[r2SCAN+rVV10] a-Si3N4 with 4.3 NH2/nm² and 4.3 NH/nm², reaction Co(CO)3(NO) → Co(CO)2(NO)* + CO, 1.16 nm² supercell (remark: one patch of a glass that a learned potential made; the slab has a lower form): d_TS(Co–N) of the bond formed in the reaction = 2.23 Å, Co–C separation at the saddle point for the bond that breaks = 2.47 Å, lower bound for the imaginary normal-mode frequency of the first-order saddle point = 164 1/cm, zero-point energy of the transition state less that of the separated reactants = -0.02 eV